{"formula": "BS3Tl3", "sg": "#15", "xc": "r²SCAN, on the structure from r²SCAN, of the electrons alone, at long wavelengths", "refractive index n (r2SCAN)": 2.561, "birefringence calculated with r²SCAN": 0.099}
{"formula": "KAg2PS4", "sg": "I-42m", "xc": "r²SCAN, on the structure from r²SCAN+rVV10, of the electrons alone", "refractive index n (r2SCAN)": 2.338, "birefringence calculated with r²SCAN": 0.169}
{"formula": "AsMg3N", "sg": "#74", "xc": "r²SCAN, on the structure from r²SCAN, of the electrons alone, at long wavelengths", "refractive index n (r2SCAN)": 2.918, "birefringence calculated with r²SCAN": 0.008}
{"formula": "CaClNSr", "sg": "#166", "xc": "r²SCAN, on the structure from r²SCAN+rVV10, of the electrons alone, at long wavelengths", "refractive index n (r2SCAN)": 2.083, "birefringence calculated with r²SCAN": 0.087}
{"formula": "BrClPt", "sg": "#2", "xc": "r²SCAN, on the structure from r²SCAN+rVV10, of the electrons alone", "refractive index n (r2SCAN)": 2.438, "birefringence calculated with r²SCAN": 0.794}
{"formula": "Ag2S", "sg": "Cmcm", "lab value": "Ag2S (P21/c): refractive index = 3.55 (at 589 nm, only one index listed)", "xc": "r²SCAN, on the structure from r²SCANh, of the electrons alone, at long wavelengths", "refractive index n (r2SCAN)": 2.849, "birefringence calculated with r²SCAN": 0.298}
{"formula": "cubic boron arsenide", "sg": "#216", "lab value": "refractive index = 3.04 (zincblende, at 908 nm)", "xc": "r²SCAN, on the structure from r²SCAN, of the electrons alone", "refractive index n (r2SCAN)": 3.053, "birefringence calculated with r²SCAN": 0.000}